Q: What does r2SCAN+rVV10 give for KBr₂F₈ in C2/m (remark: has imaginary modes)?
A: The frequency of the most unstable phonon mode is -46 1/cm.

Q: What does r2SCAN give for InNiLa₃S₇ in P6₃?
A: The rms atomic displacement of lanthanum per Cartesian direction at 298 K is 0.098 Å, the rms atomic displacement of nickel per Cartesian direction at 298 K is 0.101 Å, the rms atomic displacement of indium per Cartesian direction at 298 K is 0.104 Å and the rms atomic displacement of sulfur per Cartesian direction at 298 K is 0.101 Å.